Computed values

Li2CuSbS4 (space group I-4)
functional: RPA@r2SCAN
ΔE_mix vs. I-42m Cu3SbS4 and I-42m Li3SbS4: 2.706 meV per atom